First-principles data

Task: estimate the PET-OMat-S+D3(BJ) (machine-learned potential) result for ScSbSe2Te (Cm).
Answer: bulk elastic modulus 37 GPa

Task: estimate the DFT-r2SCAN result for PdCoFe10 (C2/m) (remark: doubtful: two programs disagree under PBEsol).
Answer: average DOS within approximately ±0.4 eV of the Fermi level 0.535 states/eV per atom